## α-aluminium oxide in No. 167, Y_Al–v_Al pair, charge 0, spin 1/2, about C1 symmetry, nucleus: Al with 6 O at 1.83 to 1.98 Å, 1.98 Å from the atom with the most spin
r2SCAN on HSE06 geometries results
remark: a lower, rearranged state exists; the isotropic part lacks core polarization
isotropic ²⁷Al HFCC: -12.2 MHz
²⁷Al dipolar hyperfine coupling b (A_∥ = a_iso + 2b): 0.72 MHz

## wurtzite aluminium nitride, Ga_Al–Zn_Al pair, charge 0, spin 1/2, about Cs symmetry, nucleus: Al with 4 N at 1.89 to 1.90 Å, 2.89 Å from the atom with the most spin
r2SCAN on HSE06 geometries results
remark: the isotropic part lacks core polarization
isotropic ²⁷Al HFCC: 5.20 MHz
²⁷Al dipolar hyperfine coupling b (A_∥ = a_iso + 2b): 0.36 MHz